Simulation summary

Si diffusion along the Σ5 (310)[001] symmetric tilt grain boundary in bcc Mo; PBEsol (remark: the same calculation in r2SCAN missed its lab check); E<sub>m</sub> of the Si interstitial/interstitialcy along [001]: 1.55 eV; E<sub>m</sub> of the Si interstitial/interstitialcy along [1-30]: 1.55 eV